{"formula": "Y3Pd4Ga4", "sg": "C2/m", "case": "Sn substituting for Ga, 1 in 12", "xc": "r2SCAN", "ΔE_sub [eV]": 0.28}
{"formula": "B3 aluminum antimonide", "case": "W replacing Al (W_Al), 1 in every 27 substituted", "xc": "r2SCAN", "ΔE_sub [eV]": 4.34}